First-principles data

Task: estimate the DFT-PBEsol result for a two-dimensional structure of ZrSnS2Se2 (biaxial in-plane strain ε = +1%) (remark: doubtful).
Answer: work function 6.1 eV